{"compound": "tetragonal MgNbRu2", "space_group": "P4/mmm", "method": "DFT (r2SCAN)", "unscreened plasma frequency [eV]": 5.52, "root mean square (RMS) electron velocity on the Fermi surface [×10⁵ m/s]": 5.66, "interconnect figure of merit ρλ [×10⁻¹⁶ Ω m²]": 10.3, "ħω_p,min [eV]": 4.96, "Drude plasma energy (maximum over directions) [eV]": 6.51, "resistivity scaling figure of merit ρλ for the best axis [×10⁻¹⁶ Ω m²]": 8.33}
{"compound": "GdYPt2Ga4", "space_group": "Amm2", "method": "DFT (r2SCAN)", "main component V_zz of the EFG tensor at Gd [×10²¹ V/m²]": -11.2, "gadolinium electric field gradient (EFG) asymmetry parameter": 0.97, "magnitude of e²qQ/h at the Gd site [MHz]": 343, "highest pure quadrupole resonance frequency of gadolinium [MHz]": 197, "main component V_zz of the EFG tensor at Y [×10²¹ V/m²]": -5.46, "yttrium electric field gradient (EFG) asymmetry parameter": 0.92}
{"compound": "hexagonal Ti3SnB", "space_group": "P6_3/mmc", "method": "DFT (r2SCAN)", "B_0 [GPa]": 128}
{"compound": "triclinic CaLa2Y6", "space_group": "P-1", "method": "DFT (r2SCAN)", "density of states at the Fermi energy [per eV per atom]": 0.99}